{"compound": "beta-N4Si3", "system": "Fe_{Si}, charge -2, spin 2, about Cs symmetry, nucleus: N with 2 Si at 1.65 Å and 1 Fe at 1.95 Å, 1.95 Å from the atom with the most spin", "method": "DD-PBE0 on HSE06 geometries", "isotropic part of the nitrogen-14 hyperfine tensor [MHz]": 2.77, "b(¹⁴N) in A∥ = a + 2b [MHz]": 0.60, "e²Qq/h (¹⁴N) [MHz]": 1.34, "∫(ρ↑ − ρ↓) dV over the atom's Voronoi cell [electrons]": 0.073}
{"compound": "wurtzite GaN", "space_group": "P63mc", "system": "F on N's site next to a vacancy of Ga, charge +1, spin 1, about Cs symmetry, nucleus: N with 3 Ga at 1.87 to 1.88 Å, 3.41 Å from the atom with the most spin", "method": "DD-PBE0 on HSE06 geometries", "remark": "the ground state is unsure", "isotropic part of the nitrogen-14 hyperfine tensor [MHz]": 10.9, "b(¹⁴N) in A∥ = a + 2b [MHz]": 4.17, "e²Qq/h (¹⁴N) [MHz]": -0.71, "∫(ρ↑ − ρ↓) dV over the atom's Voronoi cell [electrons]": 0.175}
{"compound": "wurtzite AlN", "space_group": "P63mc", "system": "V_{Al}, charge -2, spin 1/2, about Cs symmetry, nucleus: N with 3 Al at 1.79 to 1.80 Å, 3.48 Å from the atom with the most spin, mean of 2 alike", "method": "r2SCAN on HSE06 geometries", "remark": "in a test radical the isotropic part was over 25% off the all-electron value", "isotropic part of the nitrogen-14 hyperfine tensor [MHz]": 4.00, "b(¹⁴N) in A∥ = a + 2b [MHz]": 2.62}